DFT results

When the splitting of Lu(OH)2⁺ in vacuum into neutral Lu(OH) and the OH cation is calculated with ωB97M-V//ωB97X-D3(BJ) (remark: not checked against measurements), the ΔE_diss(0 K) is 11.31 eV.
When Cr_Hf defect in a free-standing 1T-HfSe2 monolayer is calculated with HSE06 (remark: a shallow level, mostly set by the cell's size; depends on the cell's size; such values missed their lab check), the charge-state transition level (0/-1) referenced to the VBM is 0.22 eV, the charge-state transition level (0/-1) under the CBM is 1.14 eV and the charge-state transition energy E(0/-1) on the absolute vacuum scale is -5.92 eV.
When a neutral Pt vacancy in PtAl2 (Fm-3m) (removed Pt referred to the pure element) is calculated with RPBE on rescaled r²SCAN geometries (remark: not checked against measurements), the formation energy E_f is 3.51 eV.
When Al(N(CH3)3)(ads) → Al(ads) + N(CH3)3(ads) on Ir(111) is calculated with RPBE//rev-vdW-DF2 (remark: this method puts whole depositions too far uphill), the ΔE_rxn (species adsorbed separately) is 1.08 eV.
When an In atom (bonded to 5 O; to 6 O without the defect; 2.43 Å from the defect) at an O vacancy (charge +2; the missing O was bonded to 3 In and 1 Zn; nearest metals In at 2.1 Å, In at 2.4 Å, Zn at 2.5 Å, In at 2.8 Å and Zn at 3.1 Å) in amorphous 2:1:1 indium-gallium-zinc oxide is calculated with r2SCAN (remark: not checked against measurements; a learned potential made the glass; includes a lasting rearrangement of the glass; without the cell's charged background, about 0.2 eV higher per unit of positive charge; with the core hole its sign may differ), the initial-state chemical shift of the In 1s binding energy from its mean in the defect-free film is 0.24 eV and the initial-state In 1s core-level binding energy shift relative to the same atom in the defect-free structure is 0.05 eV.
When the rhodium vacancy at the rhodium/silicon-terminated (100) face of RhSi in the B20 structure (bulk-terminated, minimum-surface-energy termination) is calculated with RPBE + transition-state theory with r²SCAN vibrations (remark: the same calculation in r2SCAN missed its lab check on pure metals' adatoms), the log10 of the single-defect diffusivity D in cm²/s at T = 300 °C along the faster of two orthogonal in-plane directions is -17.9, the stoichiometric-crystal log₁₀ of the surface mass-transport coefficient δD in cm³/s at 100 °C, along the easier of two perpendicular surface diffusion directions is -47.9, the stoichiometric-crystal log₁₀ of the surface mass-transport coefficient δD in cm³/s at 300 °C, along the easier of two perpendicular surface diffusion directions is -34.0 and the stoichiometric-crystal log₁₀ of the surface mass-transport coefficient δD in cm³/s at 400 °C, along the easier of two perpendicular surface diffusion directions is -30.1.
We ran r2SCAN on cubic metallic rhodium (Fm-3m) (compressed along the [111] axis, cell otherwise free to relax) (remark: run without spin, though a magnetic state lies lower at the highest stress; past the first instability in r2SCAN) and found that its length of the most stretched Rh–Rh bond at 12% compressive strain is 2.810 angstrom, its length of the most stretched Rh–Rh bond at 14% compressive strain is 2.852 angstrom, its length of the most stretched Rh–Rh bond at 15% compressive strain is 2.881 angstrom, its length of the most stretched Rh–Rh bond at 15.5% compressive strain is 2.895 angstrom, its length of the most stretched Rh–Rh bond at 16% compressive strain is 2.910 angstrom and its length of the most stretched Rh–Rh bond at 16.5% compressive strain is 2.927 angstrom.
We ran r²SCAN ΔSCF on r²SCAN+rVV10 geometries on a C atom (in C6H19GaHfN3O2; bonded to 3 H and N; one of 6 alike) of the adsorbed product of the step Ga-O-H* + Hf(NMe2)4 → Ga-O-Hf(NMe2)3* + HNMe2 (earlier: GaMe3 binds at O-H and loses Me as CH4, then H2O replaces the grafted group's Me with OH, releasing CH4 (twice)) on hydroxylated α-cristobalite SiO2(101) (single silanols, 4.9 OH/nm²) (surface coverage 0.61 nm⁻²) (remark: not checked against measurements; the product may have lower forms) and found that its C 1s binding energy minus that of C bonded to 3 H and one N in Hf(NMe2)4 gas is 0.20 eV, its initial-state (IS) shift of the C 1s core-electron binding energy from that of C attached to 3 H and N in gaseous Hf[N(CH₃)₂]₄ is 0.61 eV and its C 1s final-state shift referenced to C bonded to 3 H and N in gaseous TDMAHf is -0.41 eV.